Task: estimate the GGA-PBEsol result for Si2CGe (space group Pmn2_1, No. 31) (-0.75% biaxial strain in the (001) plane).
Answer: longest C bond length in the first coordination shell 1.965 Å and lattice strain Δd/d0 of the (001) planes 0.294 %

Q: What does GGA-PBE give for Nb2TaCN2 (space group C2/m, No. 12) (at 8 GPa)?
A: The longest C bond length in the first coordination shell is 2.189 Å and the relative volume change is -2.438 %.

Q: What does GGA-PBEsol give for Ti2Nb2CN3 (space group Pmmm) (-0.5% uniaxial strain along [010])?
A: The longest C bond length in the first coordination shell is 2.145 Å and the average strain perpendicular to the loading direction is 0.085 %.

Q: What does GGA-PBE give for Ta7TiC8 (space group Pmmm) (+1.6% biaxial strain in the (001) plane)?
A: The longest C bond length in the first coordination shell is 2.271 Å and the lattice strain Δd/d0 of the (001) planes is -0.874 %.

Q: What does GGA-PBE give for SiC (space group Imm2, No. 44) (-1.5% biaxial strain in the (001) plane)?
A: The longest C bond length in the first coordination shell is 1.620 Å and the lattice strain Δd/d0 of the (001) planes is 0.805 %.

Task: estimate the GGA-PBE result for WTa3Hf2C6 (space group C2, No. 5) (-2% uniaxial strain along [100]).
Answer: longest C bond length in the first coordination shell 2.284 Å and average strain perpendicular to the loading direction 0.503 %

Q: What does GGA-PBEsol give for MoZr3C4 (space group C2/m, No. 12) (+3% uniaxial strain along [001])?
A: The longest C bond length in the first coordination shell is 2.389 Å and the average strain perpendicular to the loading direction is -0.653 %.

Q: What does GGA-PBE give for Nb3ZrHfCN4 (space group Imm2, No. 44) (-3% biaxial strain in the (001) plane)?
A: The longest C bond length in the first coordination shell is 2.262 Å and the lattice strain Δd/d0 of the (001) planes is 3.285 %.

Task: estimate the GGA-PBE result for SnSi5C6 (space group Cm, No. 8) (-3% biaxial strain in the (001) plane).
Answer: longest C bond length in the first coordination shell 2.115 Å and lattice strain Δd/d0 of the (001) planes 0.769 %

Q: What does GGA-PBEsol give for Ta5TiC3Si3 (space group Cm) (-0.75% biaxial strain in the (001) plane)?
A: The longest C bond length in the first coordination shell is 2.356 Å and the lattice strain Δd/d0 of the (001) planes is 0.767 %.

Task: estimate the r²SCAN result for NbTa6C7 (space group Immm, No. 71).
Answer: longest C bond length in the first coordination shell 2.248 Å

Task: estimate the GGA-PBE result for ordered Ta0.6Nb0.4C (space group C2/m, No. 12) (+2.4% biaxial strain in the (001) plane).
Answer: longest C bond length in the first coordination shell 2.310 Å and lattice strain Δd/d0 of the (001) planes -1.225 %

Task: estimate the r²SCAN result for NbTa2TiC4 (space group C2/m, No. 12) (+2% uniaxial strain along [100]).
Answer: longest C bond length in the first coordination shell 2.250 Å and average strain perpendicular to the loading direction -0.445 %

Q: What does LDA give for Zr2CN (space group C2/m, No. 12) (-0.8% uniaxial strain along [010])?
A: The longest C bond length in the first coordination shell is 2.330 Å and the average strain perpendicular to the loading direction is 0.184 %.

Q: What does r²SCAN give for Zr5CN4 (space group C2/m, No. 12) (+3% biaxial strain in the (100) plane)?
A: The longest C bond length in the first coordination shell is 2.336 Å and the lattice strain Δd/d0 of the (100) planes is -1.774 %.

Q: What does r²SCAN give for Pb4C3Ge (space group Amm2, No. 38) (-1% biaxial strain in the (010) plane)?
A: The longest C bond length in the first coordination shell is 2.477 Å and the lattice strain Δd/d0 of the (010) planes is 0.741 %.

Q: What does GGA-PBEsol give for MnNbC (space group Pnc2, No. 30) (+2.4% uniaxial strain along [001])?
A: The longest C bond length in the first coordination shell is 2.135 Å and the average strain perpendicular to the loading direction is -0.553 %.

Q: What does GGA-PBE give for SnZnCSe (space group I2_12_12_1, No. 24) (+1.5% uniaxial strain along [010])?
A: The longest C bond length in the first coordination shell is 2.187 Å and the average strain perpendicular to the loading direction is -0.548 %.

Task: estimate the r²SCAN result for GeSi2C2Sn (space group Imm2) (at 6 GPa).
Answer: longest C bond length in the first coordination shell 1.994 Å and relative volume change -4.176 %

Q: What does GGA-PBEsol give for Ta3Nb3C2N4 (space group Cm) (-1% biaxial strain in the (001) plane)?
A: The longest C bond length in the first coordination shell is 2.211 Å and the lattice strain Δd/d0 of the (001) planes is 0.760 %.